Simulation summary

Within non-SCC DFTB+LJ (tight binding), hexagonal BN (under biaxial strain of -3% in the (0001) plane) is found to have a theoretical band gap E_g of 3.5 eV. Experiment gives unstrained BN (hexagonal, P63/mmc) a band gap of 5.95 eV.
CdGa4MgO8 [F-43m] (uniaxial [110] strain of -2%) was studied in DFT (PBEsol), where its strain-induced change in total energy equals 2.662 meV/atom and its tension-positive uniaxial stress equals -3.741 GPa.
Within DFT (PBEsol), C2SiTi [R3m] (under biaxial strain of +2% in the (0001) plane) is found to have a lowest zone-center optical phonon frequency (negative if imaginary) of 175.3 1/cm, an average electronic part of the relative permittivity of 13.10 and a mean long-wavelength refractive index of 3.620.
Within DFT (r2SCAN), C5Ta4Zr [R-3m] (uniaxial [0001] strain of +2.4%) is found to have a density of states within about 0.2 eV of the Fermi energy of 0.280 states/eV per atom, a strain-induced change in total energy of 9.216 meV/atom and a tension-positive uniaxial stress of 10.73 GPa.